Calculated properties

Formula & Symmetry & Method & E$_{surf}$ [J/m2] \\
\hline
ScNbSi(101) surface & Pnma & DFT (r2SCAN) & 1.65 \\
BaZnCl$_{4}$(001) surface & Pbcn & r2SCAN+rVV10 & 0.31 \\
Cd$_{4}$O$_{3}$S(101) surface & I$\bar{4}$2m & DFT (r2SCAN) & 0.84 \\
ErMnAl(110) surface & Imma & DFT (r2SCAN) & 1.50 \\